DFT results

fluorinated anatase TiO2(101), with 5.2 terminal F and 5.2 bridging F per nm², after adsorbing 3.4 HF per nm², 1.16 nm² cell by HSE06//r2SCAN+rVV10 (remark: a rebuilt layer, which a real surface needn't reach) -> vacuum-referenced VBM of the slab's upper half -10.31 eV, CBM of the slab's upper half vs. vacuum -6.33 eV
amorphous In-Zn oxide (In:Zn = 1:1), In atom (bonded to 5 O; 3.43 Å from the defect) at interstitial H (charge +1; as a hydroxyl; nearest metals Zn at 2.5 Å, Zn at 2.5 Å, In at 2.7 Å, In at 3.0 Å and In at 3.0 Å) by DFT (r2SCAN) (remark: not checked against measurements; a learned potential made the glass; without the cell's charged background, about 0.2 eV higher per unit of positive charge; with the core hole its sign may differ) -> In 1s binding energy shift in the initial-state approximation, relative to the In mean in the pristine film 0.04 eV, initial-state In 1s core-level binding energy shift relative to the same atom in the defect-free structure 0.01 eV
β-Si3N4(0001) with 6.0 NH2 and 6.0 NH per nm², band of the antisymmetric Si-N stretch of N bonded to Hf and two Si (one mode per cell) at the reacting site after the step N-H* + N-HfCl3* → (N)2HfCl2* + HCl (earlier: HfCl4 binds at N-H and loses Cl as HCl), 1.5 nm² cell by rev-vdW-DF2 (remark: the product may have lower forms) -> average bond length for the stretching mode 1.695 Å
amorphous In-Ga-Zn-O (In:Ga:Zn = 2:3:1), O atom (bonded to 1 In and 2 Ga; 3.95 Å from the defect) at interstitial H (charge -1; as H on metal; nearest metals In at 1.8 Å, Zn at 1.9 Å, Ga at 2.3 Å, In at 2.6 Å and In at 3.5 Å) by HSE06 on r2SCAN geometries (remark: such values missed their lab check; a learned potential made the glass; usually not the lowest form at this charge; includes a lasting rearrangement of the glass) -> C_Q(¹⁷O) 3.48 MHz
transition state of the gas-phase oxygen transfer Rh(hfac)(CO)2 + N2O → RhO(hfac)(CO)2 + N2, triplet path; hfac: hexafluoroacetylacetonate by ωB97X-D3(BJ) -> length of the breaking N–O bond 1.52 Å, order of the breaking nitrogen-oxygen bond from Mayer analysis 0.75, Rh···O separation in the nascent bond 2.13 Å, MBO(Rh···O) for the bond being formed 0.71
wurtzite CdS (P63mc) with Cl on 1.39% of the S sites (2.8×10²⁰ cm⁻³), periodic array of neutral dopants, at the undoped r2SCAN+rVV10 lattice, no spin-orbit coupling by DFT (r2SCAN) (remark: not checked against measurements) -> doping shift ΔE_v of the lowest-energy component of the split VB edge -0.255 eV, weight of the lowest split VBM level in the spectral function 8 %, dopant-induced energy shift of the second-lowest-lying state split from the valence-band edge 0.000 eV, spectral weight of the second-lowest VBM-derived level 90 %
an intermediate of the gas-phase ligand exchange Ir(acac)(cod) + AlCl3 → Ir(cod)Cl + Al(acac)Cl2, singlet, with both the old and the new bonds; acac: acetylacetonate, cod: 1,5-cyclooctadiene by ωB97X-D3(BJ) -> Al–O distance (bond formed in the reaction) 1.88 Å, Mayer bond order for the aluminum–oxygen bond established in the course of the reaction 1.23
the aqueous cleavage of the Si-O bond of Si(OPO(OH)2)(OSiH3)2-OSiH3 (a cluster model of SiO2) by H3PO4, 3 further explicit waters, etchant at 1 mol/L, associative path by ωB97M-V/SMD//B3LYP-D4 (remark: this method missed its lab check) -> Gibbs free energy of activation ΔG‡ at 25 °C for the greatest climb from the reactants or any previously reached minimum 44.9 kJ/mol, log10(k_Eyring/s⁻¹) per bond at 25 °C with 1 mol/L etchant 4.9
near-interface As dangling bond back-bonded to one Al, one Ga and one In in Al2O3/As-terminated In0.5Ga0.5As(001), 1.1 Å into the In0.5Ga0.5As from interface 1, the upper As-terminated (001) face of In0.5Ga0.5As against Al2O3, total charge 0, reaction: among the atoms of As-H + HF, a step that breaks As-H, Al-O and F-H and forms As-As, O-Al, O-Al, Al-O, Al-O and H-H by RPBE (remark: one path at one site in one model; a more direct path may be much lower; an end point may not be fully relaxed; may include a change elsewhere in the stack; no saddle lies above both ends; not checked against measurements) -> ΔE_TS relative to a lone neutral passivated DB and HF gas 0.92 eV
Si(001)-(2×1):H surface, apart from the reacting sites, reaction SiH2Cl* + H* → SiH2* + HCl(g) (elimination from an adsorbed fragment; the group's Cl leaves with the other site's H) at the two atoms of one dimer (Ge-SiH2Cl and Ge-H), 2.36 nm² cell by RPBE//r2SCAN+rVV10 (remark: not checked against measurements; a lower path may exist) -> forward barrier, highest climb from a minimum to a saddle point 2.66 eV
H at the Cu(111)/TaN(0001) coincidence interface with N-terminated WC-type TaN, one solute atom per 0.66 nm², matched at 4:3 surface cells, rotated by 30°, TaN strained by -0.6% and -0.6% by DFT (PBEsol) (remark: the same calculation in r2SCAN missed its lab check; an idealized interface, with no sites tried inside the TaN; the fracture surfaces are metastable) -> Rice-Wang change in work of separation per solute atom, solute on the TaN fracture surface (negative if embrittling) -1.13 eV
HfZrO4 (space group Pc), O-site vacancy complexed with substitutional Ga on the Hf site (V(O)–Ga(Hf)), on the O site with 2 Hf + 1 Zr neighbours at a mean 2.11 Å, net spin 1 μB at charge 0 and 0 μB at charge -1 by hybrid DFT (HSE06) (remark: one charge is never the lowest (negative U); such values missed their lab check) -> E(q = 0, R_eq of q = -1) − E(q = 0, R_eq of q = 0) 1.72 eV, E(q = -1, R_eq of q = 0) − E(q = -1, R_eq of q = -1) 1.60 eV
amorphous indium gallium oxide with an atomic In:Ga ratio of 3:1, O atom (of a hydroxyl; neighbours In at 2.16 Å (which has 6 O), In at 2.24 Å (4 O); H at 0.973 Å; 0.97 Å from the defect) at interstitial H (charge -1; as a hydroxyl; nearest metals In at 2.5 Å, Ga at 2.7 Å, In at 2.8 Å, In at 2.8 Å and In at 3.1 Å) by LAK on r2SCAN geometries (remark: such values missed their lab check; a learned potential made the glass; metals trap two of the electrons, and in HSE06 such forms are almost never as stable as charge +1) -> C_Q(¹⁷O) -6.91 MHz, quadrupole asymmetry parameter η 0.37
wurtzite GaN with Zn on 12.5% of the cation sites and Ge on 12.5% of the cation sites, stress-free, one quasi-random Ga36Zn6Ge6N48 cell by DFT (PBEsol) (remark: not checked against measurements) -> thickness coupling coefficient kt² 1.2 %
amorphous In-Ga-Zn-O (In:Ga:Zn = 5:1:6), H on metal at an O vacancy holding one H (charge -1; with two electrons trapped on metals) by LAK on r2SCAN geometries (remark: such values missed their lab check, which had only other elements; a learned potential made the glass; most sites may ionize in a larger cell; some sites aren't minima in HSE06; some sites include a lasting rearrangement of the glass; most sites are probably less stable than at charge +1) -> ²H C_Q magnitude (mean of 28 sites) 0.062 MHz, min. absolute ²H QCC (C_Q, 28 sites) 0.038 MHz, ²H quadrupole coupling e²qQ/h (C_Q), largest magnitude among 28 sites 0.098 MHz, 1σ spread in the magnitude of C_Q(²H) across 28 sites 0.017 MHz, ²H quadrupole coupling constant magnitude C_Q averaged over the 3 sites where the ²H bonds to 2 In 0.055 MHz, mean absolute value of C_Q(H-2) over the 3 sites bonded to 1 In plus 1 Ga 0.073 MHz
reactant complex of the gas-phase insertion Ni(tmeda)Cl2 + SiCl2 → Ni(SiCl3)(tmeda)Cl, triplet; tmeda: tetramethylethylenediamine by ωB97M-V//ωB97X-D3(BJ) (remark: not checked against measurements) -> ΔH_298 with respect to the isolated reactants -90.7 kJ/mol